| Crystal | Case | Theory | Remark | Result |
|---|---|---|---|---|
| amorphous InZnO_x (In/Zn = 1/2) | O atom (neighbours Zn at 1.99 Å (which has 4 O), Zn at 2.07 Å (4 O), In at 2.10 Å (5 O), In at 2.11 Å (5 O)), quenched structure 6, no defects, broadening of 1 eV, energy axis shifted so the ZnO peak matches experiment | LAK with a full core hole on r²SCAN geometries | not checked against measurements; a learned potential made the glass | maximum cross-section σ_max of the 1st of 3 O K-edge absorption peaks 0.90 Mb; absolute height of the 2nd of 3 peaks in the oxygen K-edge absorption spectrum 0.71 Mb; O K-edge NEXAFS cross section at the 3rd of 3 maxima 0.76 Mb |
| the aqueous conversion of [Au(C2H7NO)2(H2O)]³⁺ (square planar, singlet, ligand bound by 1 alcohol OH and 2 amine N, protonated at alcohol O and coordinated alcohol O) to [Au(C2H7NO)2(H2O)2]³⁺ (square planar, singlet, ligand bound by 2 amine N, protonated at alcohol O ×2) | balanced by liquid water; ligand, in any protonation state: ethanolamine | ωB97M-V/SMD//B3LYP-D4 with no outer waters | not checked against measurements | change in standard Gibbs free energy at 25 °C 5.8 kJ mol⁻¹ |
| gaseous YCl3(py) | name: trichloro(pyridine)yttrium | G0W0@ωB97X-D3(BJ)//ωB97X-D3(BJ) | not checked against measurements | ionisation energy of occupied level 7, counted from the highest, degenerate levels grouped 12.1 eV; ionisation energy of occupied level 8, counted from the highest, degenerate levels grouped 12.6 eV; ionisation energy of occupied level 9, counted from the highest, degenerate levels grouped 14.4 eV; ionisation energy of occupied level 10, counted from the highest, degenerate levels grouped 15.3 eV; ionisation energy of occupied level 11, counted from the highest, degenerate levels grouped 15.7 eV; ionisation energy of occupied level 12, counted from the highest, degenerate levels grouped 16.3 eV |
| Pca2₁ HfO₂ with Y on 6.25% and Ta on 6.25% of the cation sites | (001) film, -2% biaxial strain, one Hf₂₈Y₂Ta₂O₆₄ SQS, lowest-barrier unconstrained switching path found, 32 f.u. | PBEsol | not checked against measurements; the path passes a structure below both polar states | activation barrier for ferroelectric switching 30.9 meV per formula unit |
| Ti_Ga-doped α-Ga₂O₃ (R-3c) at 6.25% Ga-site occupancy (2.6×10^21 cm^-3) | periodic array of neutral dopants, at the undoped r2SCAN lattice, site symmetry 1 | r2SCAN | not checked against measurements; another form is close in energy, and other methods may prefer it | ⟨d_NN⟩ around Ti 2.041 Å; shortest distance from Ti to an atom in its first coordination shell 1.933 Å; longest Ti nearest-neighbor bond length 2.104 Å; displacement of the Ti atom from its ideal lattice site 0.04 Å; magnetic moment per dopant atom 1 μB; average nearest-neighbor distance of the replaced atom in the undoped crystal 1.999 Å |
| NiH(tmeda)Cl adsorbed on Al-terminated NiAl(100) | tmeda: tetramethylethylenediamine | rev-vdW-DF2 | this method missed its lab check | formation energy with Ni(s), CH₄(g), NH₃(g), HCl(g) and H₂(g) as reference species 0.99 eV |
| Si₄O₅N₂ layer on the (001) surface of silicon | O atom (bonded to 3 Si at 1.73 to 1.84 Å; 4.6 Å from the defect's centre; 0.7 Å into the amorphous Si4O5N2 from the interface) at an O vacancy (charge +1; spin moment 1 μB; 4.7 Å into the amorphous Si4O5N2 from the interface) in a stack | HSE06 | one small model of the interface; atoms move off their sites; a bond of the stack has broken | ground-state intrinsic atomic orbital charge q_IAO of O -0.83 e |
| In–O bond cleavage in In(OH)₂(H₂O)-OIn(OH)₂(H₂O) (a cluster model of In₂O₃) by H₃PO₄ in aqueous solution | alternative path (not the lowest found) with the incoming ligand adding to the metal first, 3 extra explicit waters, 1 M etchant | PBE0-D3(BJ)/SMD//B3LYP-D4 | this method missed its lab check; the metal has fewer neighbors than in many solids, so may react far more easily than its film; the metal may hold too few waters; ωB97M-V's barriers on metals are below measured ones; forms with a further bridge, which can be much lower, were left out | Gibbs energy of activation at 25 °C taken as the largest increase from the reactants or any preceding minimum 54.7 kJ mol⁻¹ |
| a-In–Ga–Zn–O with cation ratio In:Ga:Zn = 1:2:1 | O atom (bonded to 2 In and 2 Ga at 1.88 to 2.59 Å), quenched sample no. 8, free of defects | r²SCAN with semicore states | such values missed their lab check; a learned potential made the glass; the sign means little, as η is near 1 | ¹⁷O C_Q 3.34 MHz |
| 4H-SiC | (Mg_Si–Sc_Si) defect complex, 4H polytype, charge -1, spin 1, on the hexagonal site of Si and the quasi-cubic site of Si, about C1 symmetry, nucleus: Si with 4 C at 1.80 to 1.89 Å, 1.8 Å from the atom with the most spin | HSE06 | the ground state is unsure; the isotropic part lacks core polarization | ²⁹Si Fermi contact term 14.7 MHz; anisotropic part b of the silicon-29 hyperfine interaction (where A∥ = a + 2b) 0.23 MHz |
| amorphous InZnO_x (In/Zn = 2/1) | Zn atom (bonded to 4 O at 1.91 to 2.07 Å), quenched sample no. 3, free of defects | LAK on r²SCAN geometries | such values missed their lab check; a learned potential made the glass | C_Q(⁶⁷Zn) -14.6 MHz |
| the aqueous equilibrium [Sc(HSO4)(H2O)6]²⁺ ⇌ [Sc(SO4)(H2O)5]⁺ + H2O + H⁺ | ligand, in any protonation state: sulfate | LC-ωPBE-D3(BJ)/SMD//B3LYP-D4 with no outer waters and a literature proton hydration energy | the same calculation in ωB97M-V/SMD missed its lab check; the method's mean absolute error on like measurements is 4.1 log units | acid dissociation constant (pKa) at 25 °C -9.2 |